First-principles data

Si (silicon), (111) surface, H-capped slab of thickness 9.4 Å by r2SCAN meta-GGA => ionization potential 4.99 eV
BiSbTe3 (P21/m), sheet, 1 layer by r2SCAN meta-GGA => ionization potential 5.28 eV
rhombohedral Bi2Te3 (R-3m), sheet, 2 layers by DFT-LDA => ionization potential 5.15 eV [measured: Bi2Te3 (R-3m): ionisation energy = 5.3 eV (photoemission threshold)]
Mo3S4Se2, iodine atom occupying a sulfur lattice site (site 3 of 4) in a sheet, 1 in every 12 substituted by PBE0@PBE (remark: doubtful) => ionization potential 4.57 eV
Al5InSb6 (P31m), (10-10) surface, 19.6 Å film by PBE+D4 => ionization potential 4.73 eV
Mg2Si (Fm-3m), (111) surface, 11.0 Å film by DFT (PBEsol) => ionization potential 3.37 eV
Al2Se3 (Cc), (010) surface, 6.7 Å film by PBE0@PBE => ionization potential 6.80 eV
Ga2Al2SiO8 (C2/m), (001) surface, 7.4 Å film by DFT (PBEsol) => ionization potential 6.68 eV
MgFeF4 (Cmmm, #65), (100) surface, 13.3 Å thick film by r2SCAN meta-GGA => ionization potential 4.86 eV
cubic dicalcium silicide, (111) surface, 16.6 Å thick film by r2SCAN meta-GGA => ionization potential 2.88 eV
In2GaAl2P5 (R3m, #160), (11-20) surface, 6.0 Å thick film by revPBE+D3(BJ) => ionization potential 5.56 eV
AlAs (aluminum arsenide), (110) surface, 6.1 Å thick film by DFT-LDA => ionization potential 5.56 eV [measured: AlAs (F-43m): ionisation energy = 6 eV]